{"formula": "orthorhombic Zr₄RhCu", "sg": "Cmmm, no. 65", "xc": "DFT-PBEsol", "ΔHf [eV per atom]": -0.35}
{"formula": "orthorhombic Hg₂ZnSeTe₂", "sg": "Imm2, no. 44", "case": "[100] axis strained uniaxially by -1.2%", "xc": "CAM-B3LYP", "strain energy [meV per atom]": 0.825, "σ (uniaxial, tension positive) [GPa]": -0.699}